Simulation summary

ordered In0.8Ga0.2 in P4/nbm, tetragonal was studied in DFT (r2SCAN), where its plasma energy ħω_p equals 7.17 eV, its rms Fermi velocity ⟨v_F²⟩^(1/2) equals 10.5 ×10⁵ m/s, its product of electrical resistivity ρ and carrier mean free path λ equals 10.6 ×10⁻¹⁶ Ω m², its lowest plasma frequency ω_p equals 6.89 eV, its ω_p,max equals 7.30 eV and its product of resistivity and electron mean free path along the most favourable axis equals 10.3 ×10⁻¹⁶ Ω m². The 119Sn Mössbauer spectrum of Ba3In4Sn7 in C2/m was studied in DFT (r2SCAN), where its mean IS (vs. CaSnO3 or SnO2) equals 2.51 mm/s. Within DFT (r2SCAN), NpKCs2F6 in R-3m, rhombohedral is found to have a mean atomic volume of 22.8 Å³/atom. PbPd2Ho2 in P4/mbm, tetragonal was studied in DFT (r2SCAN), where its heat of formation equals -0.93 eV atom⁻¹. Within DFT (r2SCAN), CrNdS3 in Pnma, orthorhombic is found to have a K_0 of 94 GPa. Within r2SCAN+U, VMgY2O6 in P2_1/c, monoclinic is found to have a magnetic moment of 0.00 μB/atom. Within DFT (r2SCAN), HfCu2Li2S4 in C2/m, monoclinic is found to have a mean atoms-in-molecules (AIM) charge on Li of 0.91 e, a mean atoms-in-molecules (AIM) charge on Cu of 0.46 e, a mean atoms-in-molecules (AIM) charge on Hf of 2.20 e and a mean atoms-in-molecules (AIM) charge on S of -1.23 e. Within DFT (r2SCAN), Sn2Rh2Ce in P4/nmm, tetragonal is found to have a plasma energy ħω_p of 3.46 eV, an rms Fermi velocity ⟨v_F²⟩^(1/2) of 3.91 ×10⁵ m/s, a product of electrical resistivity ρ and carrier mean free path λ of 16.9 ×10⁻¹⁶ Ω m², a lowest plasma frequency ω_p of 2.40 eV, an ω_p,max of 3.89 eV and a product of resistivity and electron mean free path along the most favourable axis of 13.6 ×10⁻¹⁶ Ω m².